{"formula": "Ni6Ge2Si", "sg": "P-62m", "xc": "GGA-PBEsol", "heat of formation [eV per atom]": -0.5}
{"formula": "Ge3Si6C5", "sg": "R3m", "case": "at 3 GPa", "xc": "GFN1-xTB (tight binding)", "remark": "doubtful: it relaxed to a cell whose proportions differ from the given one's by over 8%", "atomic volume [Å^3/atom]": 14}
{"formula": "Hf-Fe-Ni compound Hf2FeNi9", "sg": "P4/mmm", "xc": "GGA-PBEsol", "remark": "without LO-TO splitting", "highest-frequency Γ mode without LO–TO splitting [1/cm]": 277}
{"formula": "Sn2S3Se", "sg": "C2/m", "xc": "r2SCAN+D3(BJ)", "density [g/cc]": 4.792, "mean nearest-neighbour (NN) spacing [Å]": 2.592, "lattice parameter a [Å]": 12.06, "lattice constant b [Å]": 7.398, "lattice constant c [Å]": 8.796, "interaxial angle β in the conventional cell [degrees]": 133.2}